Simulation summary

Q: What does r²SCAN, quasi-harmonic to first order give for trigonal SmTa26C27 (P-3m1)?
A: The r²SCAN orientation-averaged coefficient of linear thermal expansion at 300 K is 6.5 10⁻⁶/K, the mean α_L (r²SCAN, 300–1000 K) is 7.5 10⁻⁶/K, the r2SCAN-calculated mean Grüneisen constant at 300 K is 2.25 and the α_V B_T (300 K, r²SCAN) is 6.23 MPa/K.

Task: estimate the r²SCAN, quasi-harmonic to first order result for rhombohedral Ta3Au2C2 (R-3m).
Answer: r²SCAN orientation-averaged coefficient of linear thermal expansion at 300 K 7.5 10⁻⁶/K, r2SCAN-calculated mean Grüneisen constant at 300 K 1.97, α_V B_T (300 K, r²SCAN) 4.84 MPa/K, linear thermal expansion coefficient along the a axis at 300 K (r2SCAN) 2.3 10⁻⁶/K, α_b (300 K, r2SCAN) 2.3 10⁻⁶/K and coefficient of linear thermal expansion parallel to c at 300 K from DFT with the r2SCAN functional 17.9 10⁻⁶/K

Task: estimate the r²SCAN, quasi-harmonic to first order result for trigonal Ta4Ag3Al4C2 (P-3m1).
Answer: r²SCAN orientation-averaged coefficient of linear thermal expansion at 300 K 10.1 10⁻⁶/K, mean α_L (r²SCAN, 300–1000 K) 10.9 10⁻⁶/K, r2SCAN-calculated mean Grüneisen constant at 300 K 1.91, α_V B_T (300 K, r²SCAN) 4.49 MPa/K, linear thermal expansion coefficient along the a axis at 300 K (r2SCAN) 9.7 10⁻⁶/K and α_b (300 K, r2SCAN) 9.7 10⁻⁶/K

Q: What does r²SCAN, quasi-harmonic to first order give for monoclinic TiGeO4 (P2/c)?
A: The r²SCAN orientation-averaged coefficient of linear thermal expansion at 300 K is 6.2 10⁻⁶/K, the mean α_L (r²SCAN, 300–1000 K) is 7.8 10⁻⁶/K, the r2SCAN-calculated mean Grüneisen constant at 300 K is 1.47 and the α_V B_T (300 K, r²SCAN) is 4.45 MPa/K.

Q: What does r²SCAN+rVV10, quasi-harmonic to first order give for hexagonal Au (P6_3/mmc)?
A: The r²SCAN orientation-averaged coefficient of linear thermal expansion at 300 K is 14.1 10⁻⁶/K, the mean α_L (r²SCAN, 300–1000 K) is 14.5 10⁻⁶/K, the r2SCAN-calculated mean Grüneisen constant at 300 K is 1.74 and the α_V B_T (300 K, r²SCAN) is 3.74 MPa/K.
In experiments on Au (Fm-3m), the linear thermal expansion coefficient is 14.2 10⁻⁶/K (annealed). In experiments on Au (fcc, Fm-3m), the Grüneisen parameter is 3.03 (298 K, from expansion, compressibility and heat capacity).

Task: estimate the r²SCAN, quasi-harmonic to first order result for orthorhombic Mo2GaB2 (Pmmn).
Answer: r²SCAN orientation-averaged coefficient of linear thermal expansion at 300 K 7.3 10⁻⁶/K, mean α_L (r²SCAN, 300–1000 K) 8.4 10⁻⁶/K, r2SCAN-calculated mean Grüneisen constant at 300 K 1.84, α_V B_T (300 K, r²SCAN) 5.39 MPa/K, linear thermal expansion coefficient along the a axis at 300 K (r2SCAN) 3.1 10⁻⁶/K and α_b (300 K, r2SCAN) 8.0 10⁻⁶/K